Computed values

HSE06-D3(BJ)//r2SCAN+rVV10 gives HfCl4 adsorbed on a full inhibitor layer of benzoic acid (bound by PhCOOH + OH* → C7H5O2* + H2O; 3.4 per nm²) on amorphous SiO2 with 4.1 OH per nm² (1.45 nm² cell) (remark: not checked against measurements; one patch of a glass that a learned potential made; the slab has a lower form) an E_ads of the molecule (negative = bound) of -1.06 eV. rev-vdW-DF2//r2SCAN+rVV10 predicts that the reaction Mo(CO)6 → Mo(CO)5* + CO* at a full inhibitor layer of ethanol (bound by EtOH → C2H5O* + ½ H2; 6.7 per nm²) on clean TiN(100) (simulation cell cross-section 1.78 nm²) (remark: not checked against measurements; from a constrained structure, not a true saddle; its electronic state is in doubt) has an E_a from the adsorbed state of 2.04 eV. r2SCAN+rVV10 predicts that the reaction Si-H* + RuCp2 → Si-Ru(C5H5)* + CpH (RuCp2 = bis(cyclopentadienyl)ruthenium) on NH2/H-terminated Si(100)-(2×1) (one of each per dimer, all NH2 on the same side of the dimer row) (simulation cell cross-section 1.18 nm²) (remark: this method missed its lab check on barriers) has an E_a from the adsorbed state of 2.29 eV and a TS energy relative to separated reactants of 1.61 eV. optB88-vdW//r2SCAN+rVV10 predicts that the reaction HfCp(NMe2)3 → Hf(C5H5)(NMe2)2* + NMe2* (HfCp(NMe2)3 = (cyclopentadienyl)tris(dimethylamido)hafnium) on bare Cu(100) (1.01 nm² cell) (remark: r2SCAN+rVV10 missed its lab check on barriers; crowded by its periodic images) has a TS energy relative to separated reactants of -0.63 eV.